DFT results

ordered Hf<sub>0.5</sub>Zr<sub>0.5</sub>O<sub>2</sub> (No. 7), Zr vacancy paired with an O vacancy, polar orthorhombic phase, Hf and Zr in alternate (001) planes, charge -3, spin 1/2, on the O site with 1 Hf and 2 Zr at a mean 2.11 Å, about C1 symmetry, nucleus: Zr with 6 O at 2.00 to 2.28 Å, with the most spin by r²SCAN on HSE06 geometries (remark: the isotropic part lacks core polarization; in a test radical the isotropic part was over 25% off the all-electron value) -> Zr-91 spin-dipolar hyperfine constant A<sub>dip</sub> (A∥ = A<sub>iso</sub> + 2A_dip) -13.6 MHz
low quartz (SiO<sub>2</sub>), Sn at the Si position paired with B at the Si position, charge 0, spin 1/2, about C1 symmetry, nucleus: B with 4 O at 1.40 to 1.50 Å, part of the defect, 1.5 Å from the atom with the most spin by DFT-HSE06 -> e²qQ/h for ¹¹B 1.21 MHz, quadrupolar asymmetry parameter η<sub>Q</sub> 0.75, site spin magnetisation (Voronoi-cell integration) -0.016 electrons, PAW-sphere s spin population of the atom -0.004 electrons, integrated p spin density inside the atomic PAW sphere -0.012 electrons